DFT results

surface reaction SiH3SiH2(a) → SiH3(a) + SiH2(a) on Si-terminated Mo3Si(110) with O preadsorbed at 5.9 atoms nm⁻², surface cell area 1.35 nm² by RPBE//rev-vdW-DF2 (remark: the layer rearranges into a higher form than its reference, and a lower one may exist) → reverse barrier referenced to the products adsorbed separately 0.65 eV, difference in gas-referenced transition-state energy between the covered and clean surfaces (covered − clean) 0.37 eV